{"formula": "Sr2Cu", "sg": "I4/mcm, tetragonal", "case": "(101) surface plane, film 12.9 angstroms in thickness", "xc": "rev-vdW-DF2", "calculated band gap [eV]": 0.00}
{"formula": "Hf2Nb2CN3", "sg": "P2/m, monoclinic", "case": "(110) surface plane, film 5.3 angstroms in thickness", "xc": "HISS", "calculated band gap [eV]": 0.00}
{"formula": "Zr4RuRh", "sg": "P4/mmm, tetragonal", "xc": "DFT-LDA", "calculated band gap [eV]": 0.00}
{"formula": "InGa3N2As2", "sg": "Cm, monoclinic", "xc": "HSE06 hybrid DFT", "calculated band gap [eV]": 0.00}